DFT results

Calculations on a C atom (in a molecule with no bond to the surface; bonded to 3 H and C) of intact adsorbed BuPO3H2 on amorphous SiO2 with 4.1 OH per nm² (coverage 0.69 per nm²) with r2SCAN+rVV10 (remark: one small patch, and a learned potential made the glass; the surface is metastable, as it has a lower form) yield a C–H bond length of 1.09 angstrom, a bond distance R(C–C) of 1.52 angstrom and a perpendicular height above the outermost heavy atom of the adsorbate-free substrate of 0.3 angstrom.